First-principles data

1. NbIBr3 [No. 2]: r2SCAN+D4 net moment 0.00 μB per atom
2. Mg2KRbF6 [No. 225]: DFT (r2SCAN) net moment 0.00 μB per atom